Computed values

The nearest metal to an H on metal at interstitial H (charge -1) in amorphous indium zinc oxide with an atomic In:Zn ratio of 2:1 was studied in HSE06 on r²SCAN geometries (remark: such values missed their lab check; a learned potential made the glass; some sites may ionize in a larger cell; some sites include a lasting rearrangement of the glass; most sites probably have a lower form), where its average magnitude of C_Q(⁶⁷Zn) over 16 such Zn sites equals 19.7 MHz, its unsigned ⁶⁷Zn QCC (C_Q), min. over 16 Zn sites equals 9.8 MHz, its maximum absolute nuclear quadrupole coupling constant C_Q of zinc-67 among 16 sites where that atom is zinc equals 27.5 MHz, its variability (1 SD) in the magnitude of the ⁶⁷Zn QCC (C_Q) across 16 Zn-occupied sites equals 4.4 MHz, its average absolute quadrupolar coupling constant C_Q of Zn-67, 11 sites bonded to 3 O and 1 H equals 20.1 MHz and its average absolute quadrupolar coupling constant C_Q of Zn-67, 4 sites bonded to 4 O and 1 H equals 18.0 MHz.